Computed values

monoclinic ZrO2 (space group P21/c), niobium–germanium defect pair (Nb_Zr–Ge_Zr), charge -2, spin 1/2, about C1 symmetry, nucleus: Zr with 7 O at 2.05 to 2.28 Å, 3.42 Å from the atom with the most spin / HSE (remark: hardly checked against measurements for such a metal; the isotropic part is numerically unsure by about 3 MHz; the isotropic part lacks core polarization) / ⁹¹Zr Fermi contact term A_iso -11.1 MHz